Calculated properties

Sc3LuLa4O12 (space group No. 2); LDA (remark: doubtful: it includes the strain energy of another functional's geometry); enthalpy of mixing ΔH_mix from the Pnma end members LaLuO3 and LaScO3 6.340 meV atom⁻¹